At the r²SCAN+rVV10 level, CdZn(CN₂)₂ (No. 24) shows a formation energy of -0.07 eV atom⁻¹.

At the hybrid DFT (HSE06) level, Sc₂O₂Te (No. 139) shows a theoretical smallest direct gap of 2.49 eV.

According to the Boltzmann equation for a metal (on r²SCAN's electron-phonon coupling, with PBEsol's spin-orbit correction), HfTaSi₂AsSe (No. 99) (spin-orbit: if heavy) has an intrinsic (phonon-limited) resistivity ρe-ph at T = 300 K (r²SCAN plus SOC correction, if any) of 40.68 μΩ-cm, a r2SCAN electron-phonon resistivity at 300 K in the lowest-resistivity direction, including any SOC correction of 30.62 μΩ-cm, a resistivity along the most resistive direction divided by that along the least resistive (r²SCAN, any spin-orbit correction included) of 3.87, an electronic mean free path ℓ at T = 300 K from r²SCAN, with any spin–orbit coupling correction included of 12.4 nm, a τ_Drude (300 K, r2SCAN, SOC-corrected where applicable) of 23.9 fs and a r2SCAN resistivity of a square wire of width 8 nm at 300 K, including any spin-orbit correction of 71.0 μΩ-cm.

At the r²SCAN+U level, GdBiTi₂O₇ (No. 4) (remark: the magnetic order is undecided) shows a largest atomic magnetic moment of 6.87 Bohr magnetons, a saturation magnetization of 0.30 T and an energetic preference for ferromagnetism over the lowest-lying alternative ordering of 0.0 meV per magnetic atom.